DFT results

* tungsten incorporated on aluminum sites at the Σ9 symmetric tilt GB (plane (221), rotation axis [1-10]) in CsCl-type NiAl, 1.35 solute atoms/nm²: DFT (PBEsol) (remark: not checked against measurements; a lower structure may exist) segregation energy at the most favorable site relative to the corresponding bulk NiAl site, negative if segregating -0.70 eV